crystal  symmetry  system  functional  remark  result
B3N2P  Imm2, no. 44  +1.6% strain along the [100] axis, no transverse cell relaxation  GFN1-xTB (tight binding)  doubtful  orientationally averaged effective hole mass (harmonic average) 0.470 m0
Ga2SbAs  Pmm2, no. 25  +2% (001) biaxial strain, out-of-plane dimension fixed  PBE  -  energy difference ΔE with respect to the unstrained lattice 7.126 meV/atom; average of the two in-plane principal stresses (tension taken as positive) 2.165 GPa